Simulation summary

formula  space group  case  functional  remark  result
IrAsSe  Pca21  holes  r²SCAN + spin-orbit coupling  -  highest power factor over relaxation time (300 K) 23 ×10¹⁰ W/(m K² s); highest power factor over relaxation time (600 K) 46 ×10¹⁰ W/(m K² s); highest power factor over relaxation time (900 K) 62 ×10¹⁰ W/(m K² s)
defect chalcopyrite CdIn2Te4  -  CB electrons  r²SCAN + spin-orbit coupling  -  highest power factor over relaxation time (300 K) 8.4 ×10¹⁰ W/(m K² s); highest power factor over relaxation time (600 K) 29 ×10¹⁰ W/(m K² s); highest power factor over relaxation time (900 K) 50 ×10¹⁰ W/(m K² s)
As1 Li1  No. 14  CB electrons  HSE06 + spin-orbit coupling  -  highest power factor over relaxation time (with a coefficient of at least 100 microvolt per K, 300 K) 6.5 ×10¹⁰ W/(m K² s); highest power factor over relaxation time (with a coefficient of at least 100 microvolt per K, 600 K) 22 ×10¹⁰ W/(m K² s)
α-SnO  P4/nmm  holes  r²SCAN + spin-orbit coupling  The undoped crystal's own electrons and holes change the coefficient by 10 μV/K or more up to 10²⁰ per cm³ at 300 K, up to 10²⁰ at 600 K and up to 10²⁰ at 900 K, and the second set's often at heavier doping and lower temperature too. Those values, of which some even have their sign reversed, hang on the gap, and on giving electrons and holes the same relaxation time. r2SCAN usually makes a gap too narrow. HSE06 gives these bands a gap of 0.27 eV  highest power factor over relaxation time (300 K) 7.5 ×10¹⁰ W/(m K² s); highest power factor over relaxation time (600 K) 18 ×10¹⁰ W/(m K² s); highest power factor over relaxation time (900 K) 29 ×10¹⁰ W/(m K² s)